First-principles data

Ag3Mg, (0001)-oriented film, thickness ≈ 7 Å, Cd substituted for the outermost Ag by HSE06 => calculated band gap 0.00 eV
Bi2Se3 (R-3c), (0001) surface, 9.7 Å film by MS-PBEl => ionization potential 4.74 eV
beta′-MoO3 (P21/c, No. 14), iridium substituting for molybdenum (site 1 of 2), substitution level 1/8 by r²SCAN => lattice constant a 7.320 Å, lattice constant b 7.419 Å, lattice constant c 10.46 Å, mean distance from the doped site to its 4 nearest neighbours 1.867 Å, change in volume per atom -2.988 %
RuTa2 (P4/mmm, No. 123), (110) slab, 9.0 Å thick film by PBEsol => density of states within about 0.2 eV of the Fermi level 0.926 states/eV per atom
AlAs2B2Sb (P3m1, No. 156) by HSE06 => lattice constant a 6.393 Å, lattice constant b 3.691 Å, lattice constant c 9.216 Å, density 4.890 g/cm³, mean distance to the nearest neighbour 2.204 Å, mean distance from As to its nearest neighbour 2.153 Å
AuPt2Y3Zn3 (P-62m, No. 189), (10-10) slab, 6.3 Å thick film by PBEsol => work function 3.33 eV
As3Ga5PSb (Imm2, No. 44) by r²SCAN => volume 23.4 Å³/atom
GeTa2 (I4/mcm, No. 140), (101) slab, 6.0 Å thick film by PBEsol => calculated band gap 0.00 eV [experimental value: bulk GeTa2 (phase not stated): band gap 0 eV (a metal, no gap)]
Pd4Cu5 (Immm), (001) surface, 10.6 Å film by r²SCAN => work function 4.91 eV
zircon-type LuVO4 (I41/amd) by r²SCAN => formation energy -3.25 eV/atom
TaNb5AsP5 (P1), Se substituting for As, 1 in 4 by r²SCAN => lattice constant a 3.353 Å, lattice constant b 3.359 Å, lattice constant c 17.42 Å, mean distance from the doped site to its 6 nearest neighbours 2.609 Å, change in volume per atom 0.005 %
PtRu2Sc3 (P-3m1, No. 164), neutral platinum vacancy, 36-atom supercell, elemental reference states by MACE-MPA-0 (machine-learned potential) => formation energy 3.05 eV
Ir3Ni (P-6m2, No. 187), neutral nickel on the iridium site (next to 9 Ir and 3 Ni), 36-site supercell by r2SCAN+SOC => density of states within about 0.4 eV of the Fermi level 1.321 states/eV per atom
Zr6IrSe2 (P-62m) by r²SCAN => volume 20.0 Å³/atom
zircon-type BiO4V, cadmium substituting for vanadium, substitution level 1/6 by r²SCAN => calculated widest gap near the Fermi level 1.644 eV, calculated gap between filled and empty levels 0.000 eV
As2BaMnO8 (C2/m, No. 12) by PBEsol (remark: not the ground state; doubtful) => electron effective mass 1.44 m_e
Ge5Si2Sn5 (Pm, No. 6), antimony substituting for germanium (next to 2 Ge and 2 Sn), substitution level 1/10 by mBEEF (remark: doubtful: it includes the strain energy of another functional's geometry) => substitution energy 0.40 eV
Cl3InK (R-3, No. 148), lead substituting for indium (site 2 of 2), 25% Pb substitution by r²SCAN (remark: doubtful) => lattice constant c 17.84 Å
As2S5 (C2/c, No. 15), tin substituting for arsenic, substitution level 1/8 by PBEsol0 (remark: doubtful) => calculated widest gap near the Fermi level 1.848 eV [experimental value: undoped As2S5 (amorphous): optical gap 2.2 eV (optical absorption edge)]
Mn5Si3-type Si3Ti5, hafnium substituting for titanium (8-fold site), substitution level 1/30 by r2SCAN+SOC => substitution energy 0.67 eV
In7GaAs4Sb4 (Pm), Ge substituting for As (site 1 of 4), 1 in 8 by PBEsol => substitution energy 0.67 eV
AsRhTi (F-43m, No. 216) by PBEsol (remark: without LO-TO splitting) => highest zone-center phonon 258 cm-1
GeN4SiZn2 (Pm, No. 6), neutral zinc vacancy (4-fold site), 32-site supercell by PBEsol => calculated widest gap near the Fermi level 1.058 eV, calculated gap between filled and empty levels 0.083 eV
In2O3Ti (Pnma, No. 62), (100) slab, 12.0 Å thick film by r²SCAN => calculated smallest direct gap 1.444 eV
Ag2CaGeS4 (I222, No. 23), (100) slab, 6.8 Å thick film by MACE-MPA-0+D3(BJ) (machine-learned potential) => surface energy 0.39 J/m2
MgPt2SrZn (I-4m2, No. 119), (100) slab, 4.2 Å thick film by r²SCAN => work function 3.27 eV
Sc5Si2Te2 (Cmce), (110) surface, 12.9 Å film by vdW-DF3-opt1 => calculated band gap 0.00 eV
NbTi (P4/nmm, No. 129) by LDA => density of states within about 0.2 eV of the Fermi level 1.757 states/eV per atom, mean Fermi velocity 3.182 10⁵ m/s
Bi2Rb2Sc2Se (I4/mmm, No. 139), neutral interstitial oxygen, 35-site supercell by r²SCAN => density of states within about 0.4 eV of the Fermi level 0.181 states/eV per atom
In7GaSe5S3 (Pm) by rVV10 => lowest optical phonon at the zone centre (negative if imaginary) 33.52 cm⁻¹
FeHf2In (P4/mmm, No. 123), cobalt substituting for iron, 25% Co substitution by WC => density of states within about 0.4 eV of the Fermi level 0.877 states/eV per atom, spin polarisation near the Fermi level 5.00 %, largest spin moment on one atom 0.866 μB
ordered Cd0.8Zn0.2O (R3m, No. 160), (11-20) slab, 7.0 Å thick film by GAM (remark: doubtful: it includes the strain energy of another functional's geometry) => surface energy 0.74 J/m2